Computed values

We ran r2SCAN on the tetragonal Sr₃Cu₂Fe₂O₅S₂ (101) surface (I4/mmm) (terminated by S over Cu, from the bulk band edges) and found that its conduction band minimum below the vacuum level is 2.6 eV.
When the rhombohedral GaMoF₆ (0001) surface (R3̄) (terminated by a half-occupied layer of Ga over 3 F, from the bulk band edges) is calculated with r2SCAN+U, the conduction band minimum below the vacuum level is 3.2 eV.
We ran r2SCAN+U+rVV10 on the (0001) surface of NiO2 (P63mc) (ending in O over Ni, from the bulk band edges) and found that its conduction band minimum below the vacuum level is 7.3 eV.
When the corundum-type Mg₄Ta₂O₉ (0001) surface (terminated by Mg over 3 O, from the bulk band edges) is calculated with HSE06, the conduction band minimum below the vacuum level is 0.5 eV.
When the hexagonal Ba₃Sr₃As₂P₄ (112̄0) surface (P6̄2m) (terminated by Sr over 2 Sr, from the bulk band edges) is calculated with HSE06 (remark: The ionisation energy lies outside the usual range, so it may be wrong), the conduction band minimum below the vacuum level is 1.0 eV.
We ran r2SCAN on the (100) surface of PtGeSe (Pca21) (ending in GeSe over Pt, from the bulk band edges) and found that its conduction band minimum below the vacuum level is 5.0 eV.
Measurements on ZnS (phase not stated) find an electron affinity of 3.8 eV. When the 15R-zinc monosulfide (101̄4) surface (terminated by Zn over S, from the bulk band edges) is calculated with HSE06, the conduction band minimum below the vacuum level is 3.2 eV.
We ran r2SCAN on the rhombohedral Ti₂Ru₃As₂ (101̄1) surface (R3m) (terminated by As over Ru, Ti, Ru, As and Ru, from the bulk band edges) and found that its conduction band minimum below the vacuum level is 3.7 eV.
We ran HSE06 on the tetragonal Ag₂CuAsS₄ (101) surface (I4̄) (terminated by a half-occupied layer of Ag over S, from the bulk band edges) and found that its conduction band minimum below the vacuum level is 4.4 eV.
We ran HSE06 on the monoclinic Sr₂FeTaO₆ (010) surface (P2₁/c) (terminated by a half-occupied layer of O over a half-occupied layer of O and Sr₂FeTaO₂, from the bulk band edges) and found that its conduction band minimum below the vacuum level is 3.8 eV.
We ran r2SCAN+rVV10 on the (011) surface of Y6IrI10 (P-1) (ending in I over I (out of YI), I, Y (out of YI), Y and Y, from the bulk band edges) and found that its conduction band minimum below the vacuum level is 3.9 eV.
We ran r2SCAN+U on the triclinic SrCo₂(PO₄)₂ (010) surface (P1̄) (terminated by O over Co, from the bulk band edges) and found that its conduction band minimum below the vacuum level is 2.8 eV.